Computed values

## Y$_2$ZrTaAs$_2$ (#71)
LAK results
remark: doubtful: it includes the strain energy of another functional's geometry
mixing enthalpy with respect to I4/mmm YZrAs and I4/mmm YTaAs: 18.38 meV per atom